First-principles data

Task: estimate the a search for hops corrected in HSE06 (with a learned potential, which alone relaxed some or all structures) result for tetragonal Zn2SeS (P-4m2) (ion: Zn, by: vacancy, directions: 1).
Answer: Zn vacancy migration barrier along the lowest-energy path (HSE06) 0.95 eV